α-MoO$_{3}$, point defect $\mathrm{Ge_{Mo}}$, 12.5% Ge / optB88-vdW / net magnetic moment of the simulation cell (spin only) 2 Bohr magnetons / largest single-site spin moment (m$_{max}$) 0.911 Bohr magnetons
BeZn$_{3}$Te$_{4}$ (P$\bar{4}$3m) / SCAN+rVV10 / calculated band gap E$_{g}$ 2.16 eV
Mg$_{4}$IrRh$_{3}$ (R$\bar{3}$m) / SevenNet-l3i5 (machine-learned potential) / E$_{form}$ -0.43 eV/atom
Hf$_{3}$Zr$_{2}$Nb$_{2}$N$_{7}$ (R3m) / r2SCAN / E$_{form}$ -1.70 eV/atom
Nb$_{3}$Au$_{2}$ (I4/mmm), point defect $\mathrm{Cu_{Au}}$, 1 in 10 / r2SCAN / substitution energy E$_{sub}$ 0.52 eV
Ba8Au2P (C2/m), (100) surface, 13.2 Å film / HSE06 / density of electronic states g(E) within roughly 0.2 eV on either side of the Fermi level 0.744 states/eV per atom
Hf$_{3}$RhCu$_{2}$, (110)-oriented film, about 9 Å thick ({110} on the underlying cubic axes), with Ni for the outermost Cu / rev-vdW-DF2 / work function φ 4.16 eV
Mg$_{5}$Ag$_{2}$Zn (Pbam), neutral point defect $\mathrm{V_{Zn}}$, 32-atom cell / r2SCAN / average outward movement of the atoms coordinating the defect site -0.059 Å / max. displacement of host atoms 0.131 Å